DFT results

HSE06 ΔSCF on r2SCAN+rVV10 geometries predicts that a surface In atom (bonded to 3 As, and to F of the adsorbate; 0.4 Å below the adsorbate-free surface's top heavy atom) beside the adsorbed product of the step WF6 → WF5* + F* on bare InAs(110) (coverage 0.64 per nm²) (remark: its lab check passed, but had no case like this; the product may have lower forms) has an In 3d5/2 binding energy shift relative to the substrate peak of -0.03 eV.
r2SCAN ΔSCF on r2SCAN+rVV10 geometries predicts that a surface In atom (bonded to 5 O, and to O of the adsorbate; 1.4 Å below the adsorbate-free surface's top heavy atom; one of 2 alike) beside the adsorbed product of the step OH* + MeOH → OMe* + H2O on OH-terminated bixbyite In2O3(111) with a bridging OH density of 3.4 nm⁻² (adsorption density 0.56 nm⁻²) (remark: the product may have lower forms) has an In 3d5/2 binding energy shift relative to the substrate peak of 0.19 eV, an initial-state In 3d5/2 chemical shift referenced to the substrate signal of 0.09 eV and a final-state contribution to the In 3d5/2 core-level shift relative to the substrate peak of 0.10 eV.
HSE06 ΔSCF on r2SCAN+rVV10 geometries gives an In atom (bonded to O of the surface) of adsorbed InCp (with a ligand detached from its metal) on bare amorphous InGaZnO4 (coverage 0.86 per nm²) (remark: its lab check passed, but had no case like this; one small patch, and a learned potential made the glass; partly dissociated, with a bond stretched by over 18%) an In 3d5/2 binding energy shift relative to the substrate peak of 0.58 eV.
HSE06 ΔSCF on r2SCAN+rVV10 geometries predicts that a surface In atom (bonded to 3 P, and to O of the adsorbate; 0.5 Å below the adsorbate-free surface's top heavy atom) beside intact adsorbed H2O on bare (110) face of InP (adsorption density 0.68 nm⁻²) (remark: its lab check passed, but had no case like this) has an In 3d5/2 binding energy shift relative to the substrate peak of 0.15 eV.
HSE06 ΔSCF on r2SCAN+rVV10 geometries gives a surface In atom (bonded to 3 As, and to Cl of the adsorbate; 0.3 Å below the adsorbate-free surface's top heavy atom) beside reacted Cl2 (split into Cl (on In) and Cl (on As)) on bare (110) face of In0.5Ga0.5As (adsorption density 0.69 nm⁻²) (remark: its lab check passed, but had no case like this; the alloy is an ordered stand-in; other products may be lower) an In 3d5/2 binding energy shift relative to the substrate peak of 0.16 eV.